| Crystal | Functional | Remark | Formation energy with CH4(g) and H2(g) as reference states [eV] |
|---|---|---|---|
| Ru(10-11) with adsorbed CH2C(C)CH | rev-vdW-DF2 | this method missed its lab check | 3.20 |